Task: estimate the PET-MAD-S 1.6 (machine-learned potential) result for LaPdSb (P63/mmc).
Answer: formation enthalpy -1.2 eV/atom

Task: estimate the r2SCAN+rVV10 result for As2NbTe3 (P-3m1).
Answer: mean atomic volume 26 Å³ per atom

Task: estimate the GGA-PBEsol result for Al5GaSbAs5 (Pmm2).
Answer: electron effective mass m* 0.19 m_0

Task: estimate the HSE result for K2MgCl2I2 (I4/mmm) (at 1.5 GPa).
Answer: lowest photon energy hν with α ≥ 10 μm⁻¹ 6.140 eV, R at 589 nm 8.204 %, refractive index at 589 nm 1.803, optical extinction coefficient at a wavelength of 589 nm 0.000, refractive index at 193 nm 2.388 and optical extinction coefficient at a wavelength of 193 nm 0.198